Calculated properties

Calculations on the reaction O-[C6H15Si]* + Ru(EtCp)2 → O-Ru(EtCp)* + [C6H15Si]EtCp (Ru(EtCp)2 = bis(ethylcyclopentadienyl)ruthenium) at a full inhibitor layer of butyl(dimethylamino)dimethylsilane (bound by SiMe2(nBu)(NMe2) + H* → SiC6H15* + C2H7N; 2.1 per nm²) on amorphous SiO2 with 4.1 OH per nm² (1.45 nm² cell) with HSE06-D3(BJ)//r2SCAN+rVV10 (remark: not checked against measurements; from a constrained structure, not a true saddle; one patch of a glass that a learned potential made; the slab has a lower form) yield a ΔE‡ relative to the separated reactants of 3.77 eV and an Ea from the adsorbed state of 4.54 eV.